DFT results

formula; symmetry; system; method; remark; result
HfMoSi; Pnma; (010) surface, 3.5-Å-thick slab; PBE; -; work function 3.55 eV
WMoS2Se2; Pm; -; LDA; doubtful: it includes the strain energy of another functional's geometry; E_f -0.85 eV/atom
Ta2VC3; P-3m1; (10-10) surface, 10.8 Å film; PBE; -; electronic density of states near the Fermi level (within about 0.2 eV) 0.390 states/eV per atom
VAu4; I4/m; (110) surface, 4.5-Å-thick slab; PBEsol; -; E_surf 1.31 J/m2
SnSiO4; Cmmm; In substituting for Si, 1 in 4; PBEsol; doubtful; substitution energy 4.78 eV
TlGaSeTe; R3m; nanosheet, thickness 1 layer; PBE+D3(BJ); doubtful; work function 4.58 eV
wolframite-type ScTaO4; P2/c; (001) surface, 10.1 Å film; LDA; -; ionization energy 7.01 eV
ScNbInC; P63mc; neutral Nb-on-In antisite, 32-atom simulation cell; LDA; -; electronic density of states near the Fermi level (within about 0.4 eV) 0.532 states/eV per atom